Computed values

[PBEsol ΔSCF on r2SCAN+rVV10 geometries] aminated monoclinic HfO₂(001) slab with 3.8 NH₂ and 3.8 OH per nm², both in bridge sites, surface N atom (bonded to 2 H and 2 Hf, and to Hf of the adsorbate; level with the adsorbate-free surface's top heavy atom) beside intact adsorbed Hf(NMe2)4, coverage = 0.95/nm2 (remark: its lab check passed, but had no case like this; the surface is metastable, as it has a lower form; at best metastable, as a reacted form is lower): EB(N 1s) (adsorbate-free surface E_vac = 0, calibrated to one experimental line) = 402.31 eV
[PBEsol ΔSCF on r2SCAN+rVV10 geometries] bare (10-10) face of beta-Si₃N₄, surface N atom (bonded to 3 Si; 2.0 Å below the adsorbate-free surface's top heavy atom; N-Si 1.73 to 1.75 Å) beside intact adsorbed SiMe3(NMe2), coverage = 0.76/nm2 (remark: its lab check passed, but had no case like this; a bond of the surface opens): EB(N 1s) (adsorbate-free surface E_vac = 0, calibrated to one experimental line) = 403.11 eV, N 1s core-level shift with respect to the substrate line = -0.55 eV